Computed values

Within DFT-r2SCAN, HfO$_{7}$V$_{2}$ [Pa$\bar{3}$, #205] is found to have a wavenumber of the most intense Raman band in the region above 50 cm⁻¹ of 818 1/cm, a dS/dΩ of the strongest Raman line with ω > 50 cm⁻¹ of 693.9 10⁻⁹ per cm and steradian, a Raman efficiency summed over all non-longitudinal modes above 50 cm⁻¹ of 1557.5 10⁻⁹ per cm and steradian, an area of the most intense Raman band as a percentage of the total spectral area of 45 % and an ω$_{max}$(Γ) without LO-TO splitting of 1055 1/cm.